Calculations on SrLuCuS₃ (Cmcm, orthorhombic) with HSE06 yield an enthalpy of formation of -1.9 eV atom⁻¹. Calculations on Sr₂PdO₃ (Immm, orthorhombic) with r2SCAN yield an enthalpy of formation of -2.3 eV atom⁻¹. With r²SCAN+rVV10, we obtain for Hf₂TiO₆ (P2₁/c, monoclinic) an enthalpy of formation of -3.7 eV atom⁻¹. Calculations on YB12 (Fm-3m) with r2SCAN yield an enthalpy of formation of -0.3 eV atom⁻¹. With rev-vdW-DF2, we obtain for Pt₁₁PS₂₄ (R-3, rhombohedral) an enthalpy of formation of -0.4 eV atom⁻¹. Calculations on Ta₂Nb₄C₅ (C2/m, monoclinic) with r2SCAN yield an enthalpy of formation of -0.7 eV atom⁻¹. With r²SCAN+rVV10, we obtain for WC-type niobium nitride (P-6m2, hexagonal) an enthalpy of formation of -1.4 eV atom⁻¹. When NbN (phase not stated) is measured, the formation enthalpy is -59 kcal/mol (298 K). Calculations on MgCd₃S₄ (Pmn2₁, orthorhombic) with HSE06 yield an enthalpy of formation of -1.0 eV atom⁻¹. Calculations on CsPrZnTe₃ (Cmcm, orthorhombic) with r2SCAN yield an enthalpy of formation of -1.3 eV atom⁻¹. With r2SCAN, we obtain for Zr₂Se₃ (C2/m, monoclinic) an enthalpy of formation of -1.6 eV atom⁻¹. With LDA, we obtain for Zr₄SiC₃ (P6₃/mmc, hexagonal) an enthalpy of formation of -0.9 eV atom⁻¹. Calculations on Mg₁₆InGa₇P₈N₃₂ (Cm, monoclinic) with r²SCANh yield an enthalpy of formation of -1.0 eV atom⁻¹. Calculations on Ba₃Sc₂O₆ (I4/mmm, tetragonal) with r2SCAN yield an enthalpy of formation of -3.3 eV atom⁻¹. With r2SCAN, we obtain for MgGa₂SnN₄ (Pmn2₁, orthorhombic) an enthalpy of formation of -0.5 eV atom⁻¹. Calculations on erbium chromite (Pnma, orthorhombic) with r²SCAN+U+rVV10 yield an enthalpy of formation of -3.3 eV atom⁻¹. With HSE06, we obtain for SnGe₄O₉ (C2, monoclinic) an enthalpy of formation of -1.6 eV atom⁻¹.